{"compound": "ordinary oxygen site in the vicinity of the interface of amorphous HfO2 on amorphous In3GaZn2O8", "system": "2.0 Å into the amorphous HfO2 from interface 1, total charge +1, reaction: O-H → H on another O, sought towards the channel's middle", "method": "r2SCAN + harmonic transition-state theory", "remark": "one path at one site in one model; the end differs between HSE06 and r2SCAN; only H's modes are counted, with one too many at the saddle; no tunnelling; not checked against measurements", "deuterium kinetic isotope effect (k_H/k_D) for the backward reaction at 125 °C": 1.1, "deuterium kinetic isotope effect (k_H/k_D) for the backward reaction at 400 °C": 1.1}
{"compound": "Mo(110), with half a layer of O in threefold hollows (2×1)", "system": "surface Mo atom (bonded to 2 O and 10 Mo, and to O and C of the adsorbate; 0.9 Å below the adsorbate-free surface's top heavy atom) beside intact adsorbed CO2, coverage 0.89 per nm²", "method": "RPBE ΔSCF on r2SCAN+rVV10 geometries", "Mo 3d5/2 core-level binding energy (CLBE, Fermi-level reference, aligned to one measured peak) [eV]": 228.46, "Mo 3d5/2 chemical shift referenced to the substrate's own Mo 3d5/2 line [eV]": 0.56}
{"compound": "cubic scandium trialuminide", "space_group": "Pm-3m, #221", "system": "freestanding (110) thin film (t = 0.72 nm), 5 atomic layers, both faces Al-terminated, with 4.2 H atoms/nm² adsorbed in an ordered layer on the top face, 300 K, current along [001]", "method": "r2SCAN", "remark": "not checked against measurements", "ballistic conductance per unit width [G₀/nm]": 6.23, "ballistic conductance per unit area [×10¹⁵ S/m²]": 0.668, "ballistic G/A as a fraction of the bulk value": 1.15, "σ/σ_bulk (same constant τ)": 0.785, "ballistic conductance normalised by that of the bare film for the same transport direction": 0.845}
{"compound": "gaseous NiCl", "system": "name: nickel monochloride", "method": "B2GP-PLYP-D3(BJ)//ωB97X-D3(BJ)", "remark": "not checked against measurements; spin-contaminated; an electronic state is unsure; a ground state's spin is unsure", "adiabatic electron affinity EA_ad [eV]": 1.67}
{"compound": "native cobalt oxide, modelled as wurtzite CoO(0001) with 5.7 bridging OH/nm²", "system": "MoCl5 adsorbed, 1.40 nm² cell", "method": "transition-state theory on rev-vdW-DF2//r2SCAN+rVV10", "remark": "not checked against measurements; includes a rearrangement of the surface; this method nearly closes the oxide's gap", "Arrhenius desorption activation energy of the intact molecule at 250 °C [eV]": 3.95, "log10 of the rate coefficient for molecular desorption in s⁻¹ at 150 °C": -29.6, "log10 of the rate coefficient for molecular desorption in s⁻¹ at 250 °C": -20.5, "log10 of the rate coefficient for molecular desorption in s⁻¹ at 350 °C": -14.4, "log10 of the rate coefficient for molecular desorption in s⁻¹ at 450 °C": -10.1}
{"compound": "gas-phase reaction AsBr3 → AsBr2 + Br", "method": "a collision-limit estimate on CCSD(T)//PBE0-D3(BJ)", "remark": "not checked against measurements", "log10 of an upper bound on the high-pressure rate constant in s⁻¹ at 200 °C": -9.5, "log10 of an upper bound on the high-pressure rate constant in s⁻¹ at 300 °C": -4.9, "log10 of an upper bound on the high-pressure rate constant in s⁻¹ at 400 °C": -1.6}
{"compound": "aqueous acidic Si–N hydrolysis in a silicon nitride cluster model (ring Si(OH)2NH(SiH2NH)2, site Si(OH)2-NH, acid H3O⁺)", "system": "3 further explicit waters, etchant at 1 mol/L, associative path", "method": "ωB97M-V/SMD//B3LYP-D4", "remark": "this method missed its lab check; in ωB97M-V/SMD it lies below a neighboring minimum, so is no barrier from that side", "Gibbs free energy change from the isolated reactants to the second transition state (involving 2 H transfers) at 25 °C [kJ/mol]": 37.1, "G(TS3, Si-N breaking) − ΣG(isolated reactants) at 25 °C [kJ/mol]": 44.8}
{"compound": "gaseous Rh(acac)⁻", "system": "doublet, anion of: (acetylacetonato)rhodium", "method": "r2SCAN-D4//ωB97X-D3(BJ)", "remark": "a ground state's spin is unsure", "electronic energy difference E(quartet) − E(doublet) [eV]": 0.09}
{"compound": "InGaZnO4 in the amorphous state", "system": "H atom (of a hydroxyl; nearest O at 0.986 and 1.85 Å; its O has Zn at 2.04 Å (which has 5 O), Ga at 2.17 Å (6 O), In at 2.32 Å (6 O)) at interstitial H (charge +1; as a hydroxyl; nearest metals Zn at 2.2 Å, In at 2.6 Å, Ga at 2.7 Å, In at 2.8 Å and Ga at 2.9 Å)", "method": "r2SCAN", "remark": "such values missed their lab check, which had only other elements; a learned potential made the glass", "electric quadrupole coupling constant C_Q of the ²H nucleus [MHz]": 0.229, "electric field gradient asymmetry parameter": 0.08}
{"compound": "CH3NCHO* dissociation to CH3NCO* + H* at the (111) surface of copper", "method": "harmonic transition-state theory on r2SCAN+rVV10//rev-vdW-DF2", "remark": "the same calculation in rev-vdW-DF2 missed its lab check on barriers", "log10 of the forward rate constant in s⁻¹ at 200 °C": 0.8, "log10 of the forward rate constant in s⁻¹ at 300 °C": 3.0, "log10 of the forward rate constant in s⁻¹ at 400 °C": 4.5, "log10 of the site-normalized backward rate constant in s⁻¹ at unit coverages, 300 °C": 8.6}
{"compound": "ordinary oxygen site in the vicinity of the interface of amorphous HfO2 on amorphous InGa3Zn2O8", "system": "4.1 Å into the amorphous InGa3Zn2O8 from interface 1, total charge +1, reaction: O-H → H on another O, sought towards the channel's middle", "method": "HISS", "remark": "one path at one site in one model; not checked against measurements", "E_a,fwd [eV]": 0.34, "reverse energy barrier [eV]": 0.15, "ΔE = E_final − E_initial [eV]": 0.19}
{"compound": "amorphous indium zinc oxide with an atomic In:Zn ratio of 2:1", "system": "In atom (bonded to 6 O; 3.61 Å from the defect) at interstitial H (charge +1; as a hydroxyl; nearest metals In at 2.6 Å, Zn at 2.6 Å, In at 2.7 Å, In at 3.1 Å and In at 3.2 Å)", "method": "LAK on r2SCAN geometries", "remark": "such values missed their lab check, which had only other elements; a learned potential made the glass; includes a lasting rearrangement of the glass", "C_Q (e²qQ/h) of ¹¹⁵In [MHz]": 147}
{"compound": "monoclinic HfO2", "space_group": "P21/c", "system": "interstitial Fe, charge 0, spin 1, about C1 symmetry, nucleus: Fe with 3 O at 1.96 to 2.04 Å and 4 Hf at 2.55 to 2.75 Å, part of the defect and with the most spin", "method": "HSE06", "remark": "transition-metal guests' couplings missed their lab check; the orbital term is left out, and may be large", "⁵⁷Fe hyperfine principal value of smallest magnitude [MHz]": -28.7, "⁵⁷Fe hyperfine principal value of intermediate magnitude [MHz]": -41.4, "⁵⁷Fe HFC tensor eigenvalue of greatest magnitude [MHz]": -55.4, "⁵⁷Fe Fermi contact hyperfine term due to core spin polarization [MHz]": -43.3}
{"compound": "the reaction NH3* → NH2* + H* on Ru(0001) precovered with 1.3 dmbd per nm²", "system": "1.59 nm² cell, dmbd: 2,3-dimethylbutadiene", "method": "r2SCAN+rVV10//rev-vdW-DF2", "remark": "the same calculation in rev-vdW-DF2 missed its lab check on clean surfaces' barriers; the clean surface's cell may differ in width", "E_TS(covered) − E_TS(clean), both relative to the gas phase [eV]": 0.21}
{"compound": "W(110) (clean surface)", "system": "reaction Ru(tmm)(CO)3 → Ru(tmm)(CO)3* (between the inhibitors; Ru(tmm)(CO)3 = tricarbonyl(trimethylenemethane)ruthenium) at a full inhibitor layer of butanal (bound by butanal → C4H7O* + ½ H2; 4.0 per nm²), less one molecule per cell,, 1.48 nm² cell", "method": "r2SCAN+rVV10", "remark": "not checked against measurements; the inhibitors move aside, over an unknown barrier", "energy change of reaction from isolated reactants to adsorbed products [eV]": -2.45}
{"compound": "a 3-atom In cluster on Si(100)-(2×1), with one H on each dimer atom", "system": "lowest form found, unreacted with the surface", "method": "rev-vdW-DF2", "remark": "the same calculation in r2SCAN+rVV10 missed its lab check; rests on an intact structure that is metastable against reacting with the surface; the flat form isn't level", "energy released per atom when isolated adatoms aggregate into the cluster (positive if exothermic) [eV]": 0.33, "E_(N−1) + E_1 − E_N (adsorbed clusters and isolated adatom) [eV]": 0.53, "average energy per atom needed to remove all atoms of the cluster from the surface to vacuum as free atoms [eV]": 1.43}
{"compound": "amorphous In-Ga-Zn oxide (In:Ga:Zn = 2:3:1)", "system": "O atom (neighbours Ga at 1.81 Å (which has 4 O), Ga at 1.84 Å (4 O), In at 2.45 Å (5 O); 2.97 Å from the defect) at an O vacancy (charge +1; the missing O was bonded to 2 In and 2 Ga; nearest metals In at 2.0 Å, In at 2.4 Å, Ga at 2.4 Å, Ga at 2.7 Å and Zn at 3.1 Å)", "method": "r2SCAN", "remark": "not checked against measurements; a learned potential made the glass; it may ionize in a larger cell; this form is never the stable one in HSE06", "¹⁷O isotropic hfcc [MHz]": -50.3, "oxygen-17 principal hyperfine parameter A of smallest magnitude [MHz]": -42.9, "¹⁷O HFC tensor principal value of intermediate magnitude [MHz]": -43.2, "principal ¹⁷O HFCC (largest in magnitude) [MHz]": -64.9}
{"compound": "gas-phase reaction Mo(NtBu)2I2 → Mo(NtBu)2I + I", "method": "a collision-limit estimate on r2SCAN-D4//PBE0-D3(BJ)", "remark": "not checked against measurements", "log10 of an upper bound on the high-pressure rate constant in s⁻¹ at 200 °C": -14.7, "log10 of an upper bound on the high-pressure rate constant in s⁻¹ at 300 °C": -9.0, "log10 of an upper bound on the high-pressure rate constant in s⁻¹ at 400 °C": -5.1}
{"compound": "Ru_Nb in NbSi2(10-12) (Si-terminated, site depth 3.3 Å)", "method": "rev-vdW-DF2", "Ru height above the topmost atoms of the clean surface [Å]": -3.43, "displacement Δr of Ru from its nominal lattice site [Å]": 0.16, "closest ruthenium–silicon contact distance [Å]": 2.50, "Bader charge on Ru [e]": -0.66, "maximum relaxation distance of any host atom [Å]": 0.26}
{"compound": "gaseous SeBr", "system": "name: selenium monobromide", "method": "binary-encounter-Bethe (BEB) theory on Hartree-Fock orbitals with an ωB97M-V threshold", "remark": "not checked against measurements", "k_iz (Maxwellian, T_e = 2 eV) [m³/s]": 3.4e-16, "k_iz (Maxwellian, T_e = 3 eV) [m³/s]": 2.5e-15, "k_iz (Maxwellian, T_e = 5 eV) [m³/s]": 1.5e-14, "k_iz (Maxwellian, T_e = 10 eV) [m³/s]": 6.8e-14}
{"compound": "amorphous SiO2 with 4.1 OH per nm²", "system": "reaction Mo(CO)6 → Mo(CO)5* + CO at a full inhibitor layer of pivalic acid (bound by tBuCOOH + OH* → C5H9O2* + H2O; 2.8 per nm²), less one molecule per cell,, 1.45 nm² cell, gas at 10 Pa", "method": "transition-state theory on rev-vdW-DF2//r2SCAN+rVV10", "remark": "not checked against measurements; one patch of a glass that a learned potential made; the slab has a lower form; with estimated vibrations", "log₁₀ of the net reaction rate per surface site (s⁻¹) at 150 °C, side reactions ignored": -10.5, "log₁₀ of the net reaction rate per surface site (s⁻¹) at 250 °C, side reactions ignored": -8.4, "log₁₀ of the net reaction rate per surface site (s⁻¹) at 350 °C, side reactions ignored": -7.0}
{"compound": "amorphous oxide with a metal composition of In:Ga:Zn = 2:1:2", "system": "O atom (bonded to 2 In and 1 Zn; 3.67 Å from the defect) at interstitial H (charge -1; as a hydroxyl; nearest metals Zn at 2.3 Å, Zn at 2.4 Å, In at 2.5 Å, In at 2.7 Å and In at 3.3 Å)", "method": "HSE06 on r2SCAN geometries", "remark": "such values missed their lab check; a learned potential made the glass; metals trap two of the electrons, and in HSE06 such forms are almost never as stable as charge +1; includes a lasting rearrangement of the glass", "¹⁷O QCC (C_Q) [MHz]": 3.72}
{"compound": "bixbyite In2O3", "space_group": "Ia-3", "system": "Ti on In's site, in its lowest form at each charge", "method": "r2SCAN", "remark": "not checked against measurements", "relaxation volume for q = +1, E_F at the VBM [Å³]": -7.4, "trace of the relaxation volume tensor for q = +1, E_F at the CBM [Å³]": -2.0, "minimum dE_f/dε over defect orientations for biaxial tensile strain in the (001) plane, q = +1, E_F at the VBM [meV/%]": 72, "upper bound over defect orientations of the formation energy change per unit tensile biaxial strain in the (001) plane, charge +1, Fermi level at VBM [meV/%]": 84, "strain sensitivity of the defect formation energy under [110] uniaxial tensile stress, signed minimum over orientations (q = +1, Fermi level at VBM) [meV/%]": 21, "maximum strain derivative of the defect formation energy over orientations, uniaxial tension along [110], charge state +1, Fermi level at the VBM [meV/%]": 28}
{"compound": "gas-phase electron-impact dissociative ionization C(OH) + e⁻ → OH⁺ + C + 2e⁻", "method": "r2SCAN-D4//ωB97X-D3(BJ)", "remark": "not checked against measurements", "thermodynamic threshold (T = 0 K) [eV]": 18.55}